At the PET-OMAD-S+D3(BJ) (machine-learned potential) level, Zn2Cd2SeS3 in P1 shows a shear modulus (Hill average) of 24.19 GPa, a Young's modulus (Hill average) of 64.67 GPa, a Poisson's ratio (Hill average) of 0.337, a longitudinal speed of sound in a polycrystal of 4.334 km/s, a transverse speed of sound in a polycrystal of 2.151 km/s and an elastic Debye temperature of 260.2 K.

According to PET-OMat-S (machine-learned potential), trigonal MgYAg2Si2 in No. 164 has a shear modulus (Hill average) of 30.94 GPa, a Young's modulus (Hill average) of 82.14 GPa, an elastic constant C11 of 162.2 GPa, an elastic constant C12 of 71.44 GPa, an elastic constant C13 of 45.76 GPa and an elastic constant C33 of 96.73 GPa.

According to DFT (PBEsol), cubic Cs3SO4F in No. 215 has a shear modulus (Hill average) of 12.02 GPa, a Young's modulus (Hill average) of 31.36 GPa, an elastic constant C11 of 42.65 GPa, an elastic constant C12 of 18.82 GPa and an elastic constant C44 of 12.09 GPa.

According to PET-MAD-S 1.6 (machine-learned potential), K2WO2F4 in C2/m has a shear modulus (Hill average) of 15.37 GPa, a Young's modulus (Hill average) of 39.88 GPa, a highest zone-centre vibration of the computed cell of 879.0 cm⁻¹, a Poisson's ratio (Hill average) of 0.297, a longitudinal speed of sound in a polycrystal of 3.430 km/s and a transverse speed of sound in a polycrystal of 1.842 km/s.

According to PET-OMAD-S (machine-learned potential), KN3 in R-3m has a shear modulus (Hill average) of 3.77 GPa, a Young's modulus (Hill average) of 10.50 GPa, an elastic constant C11 of 21.94 GPa, an elastic constant C12 of 7.69 GPa, an elastic constant C13 of 15.41 GPa and an elastic constant C33 of 44.25 GPa.

According to MACE-MPA-0 (machine-learned potential), orthorhombic MoIr5 in No. 65 has a shear modulus (Hill average) of 212.6 GPa, a Young's modulus (Hill average) of 535.4 GPa, a Poisson's ratio (Hill average) of 0.259, a longitudinal speed of sound in a polycrystal of 5.723 km/s, a transverse speed of sound in a polycrystal of 3.262 km/s and an elastic Debye temperature of 441.2 K.

According to PET-OMAD-S (machine-learned potential), tetragonal AgCuAl2Se4 in No. 121 has a shear modulus (Hill average) of 22.15 GPa, a Young's modulus (Hill average) of 59.63 GPa, an elastic constant C11 of 82.70 GPa, an elastic constant C12 of 56.94 GPa, an elastic constant C13 of 54.41 GPa and an elastic constant C33 of 85.12 GPa.

At the Stillinger-Weber (force field) level, tetragonal ordered CdSe0.2Te0.8 in No. 119 shows a shear modulus (Hill average) of 21.51 GPa, a Young's modulus (Hill average) of 55.60 GPa, an elastic constant C11 of 75.19 GPa, an elastic constant C12 of 25.02 GPa, an elastic constant C13 of 33.39 GPa and an elastic constant C33 of 67.29 GPa.

At the MACE-MPA-0 (machine-learned potential) level, monoclinic Sr2Ta2O7 in No. 12 shows a shear modulus (Hill average) of 21.70 GPa, a Young's modulus (Hill average) of 59.36 GPa, a highest zone-centre vibration of the computed cell of 804.9 cm⁻¹, a Poisson's ratio (Hill average) of 0.368, a longitudinal speed of sound in a polycrystal of 4.406 km/s and a transverse speed of sound in a polycrystal of 2.015 km/s.

According to PET-OMat-S (machine-learned potential), orthorhombic ZrPdAl2 in No. 63 has a shear modulus (Hill average) of 59.28 GPa, a Young's modulus (Hill average) of 153.4 GPa, a Poisson's ratio (Hill average) of 0.294, a longitudinal speed of sound in a polycrystal of 5.804 km/s, a transverse speed of sound in a polycrystal of 3.134 km/s and an elastic Debye temperature of 402.6 K.

At the DFT (PBEsol) level, orthorhombic ordered In0.6Al0.4P0.8Sb0.2 in No. 44 shows a shear modulus (Hill average) of 33.07 GPa, a Young's modulus (Hill average) of 85.27 GPa, a Poisson's ratio (Hill average) of 0.289, a Vickers hardness (empirical estimate) of 4.994 GPa and a longitudinal speed of sound in a polycrystal of 5.095 km/s.

At the DFT (PBEsol) level, tetragonal ordered Mg0.5Cd0.5Se in No. 122 shows a shear modulus (Hill average) of 15.03 GPa, a Young's modulus (Hill average) of 40.95 GPa, an elastic constant C11 of 60.54 GPa, an elastic constant C12 of 43.74 GPa and an elastic constant C13 of 43.94 GPa.

At the PET-OMAD-S (machine-learned potential) level, hexagonal Ti4InC2As in No. 187 shows a shear modulus (Hill average) of 89.09 GPa, a Young's modulus (Hill average) of 221.4 GPa, an elastic constant C11 of 248.8 GPa, an elastic constant C12 of 90.02 GPa, an elastic constant C13 of 88.21 GPa and an elastic constant C33 of 259.3 GPa.

According to PET-OMat-S (machine-learned potential), La2CuSiAl6 in P4mm has a shear modulus (Hill average) of 38.14 GPa, a Young's modulus (Hill average) of 98.22 GPa, an elastic constant C11 of 115.9 GPa, an elastic constant C12 of 48.66 GPa, an elastic constant C13 of 61.18 GPa and an elastic constant C33 of 122.1 GPa.

At the PET-OMAD-S (machine-learned potential) level, hexagonal Cu6AuAl in No. 187 shows a shear modulus (Hill average) of 45.78 GPa, a Young's modulus (Hill average) of 124.4 GPa, an elastic constant C11 of 213.0 GPa, an elastic constant C12 of 127.2 GPa, an elastic constant C13 of 99.76 GPa and an elastic constant C33 of 240.0 GPa.

At the MACE-MPA-0 (machine-learned potential) level, tetragonal Cs2CaCl2I2 in No. 139 shows a shear modulus (Hill average) of 6.69 GPa, a Young's modulus (Hill average) of 17.28 GPa, an elastic constant C11 of 33.16 GPa, an elastic constant C12 of 9.56 GPa, an elastic constant C13 of 5.51 GPa and an elastic constant C33 of 20.91 GPa.

According to PET-MAD-S 1.6 (machine-learned potential), rhombohedral In5Al2As5Sb2 in No. 160 has a shear modulus (Hill average) of 25.08 GPa, a Young's modulus (Hill average) of 65.16 GPa, an elastic constant C11 of 91.90 GPa, an elastic constant C12 of 37.17 GPa, an elastic constant C13 of 31.11 GPa and an elastic constant C33 of 104.0 GPa.

At the PET-OMat-S (machine-learned potential) level, Ta4Al2CN in P-3m1 shows a shear modulus (Hill average) of 91.07 GPa, a Young's modulus (Hill average) of 234.4 GPa, an elastic constant C11 of 266.6 GPa, an elastic constant C12 of 93.10 GPa, an elastic constant C13 of 167.8 GPa and an elastic constant C33 of 300.5 GPa.

At the MACE-MPA-0 (machine-learned potential) level, MgCu2SnTeSe3 in Cm shows a shear modulus (Hill average) of 16.66 GPa, a Young's modulus (Hill average) of 44.76 GPa, a Poisson's ratio (Hill average) of 0.343, a longitudinal speed of sound in a polycrystal of 3.718 km/s, a transverse speed of sound in a polycrystal of 1.817 km/s and an elastic Debye temperature of 204.9 K.

At the PET-OMat-S (machine-learned potential) level, hexagonal HfTiSi in No. 189 shows a shear modulus (Hill average) of 74.18 GPa, a Young's modulus (Hill average) of 188.6 GPa, an elastic constant C11 of 230.9 GPa, an elastic constant C12 of 85.88 GPa, an elastic constant C13 of 104.6 GPa and an elastic constant C33 of 188.8 GPa.

According to DFT (PBEsol), FeAs2 in Pnnm has a shear modulus (Hill average) of 123.1 GPa, a Young's modulus (Hill average) of 293.9 GPa, a Poisson's ratio (Hill average) of 0.194, a longitudinal speed of sound in a polycrystal of 6.468 km/s and a transverse speed of sound in a polycrystal of 3.987 km/s.

According to SevenNet-0 (machine-learned potential), tetragonal Cd2La3In in No. 123 has a shear modulus (Hill average) of 6.92 GPa, a Young's modulus (Hill average) of 19.72 GPa, an elastic constant C11 of 47.78 GPa, an elastic constant C12 of 42.51 GPa, an elastic constant C13 of 43.07 GPa and an elastic constant C33 of 47.70 GPa.

At the PET-OMat-S (machine-learned potential) level, monoclinic In3Se2S2 in No. 12 shows a shear modulus (Hill average) of 23.58 GPa, a Young's modulus (Hill average) of 58.58 GPa, a Poisson's ratio (Hill average) of 0.242, a longitudinal speed of sound in a polycrystal of 3.583 km/s, a transverse speed of sound in a polycrystal of 2.090 km/s and an elastic Debye temperature of 236.4 K.

At the DFT (PBEsol) level, tetragonal ordered In0.5Al0.5As0.25Sb0.75 in No. 115 shows a shear modulus (Hill average) of 25.28 GPa, a Young's modulus (Hill average) of 65.16 GPa, an elastic constant C11 of 91.50 GPa, an elastic constant C12 of 24.71 GPa, an elastic constant C13 of 39.74 GPa and an elastic constant C33 of 71.62 GPa.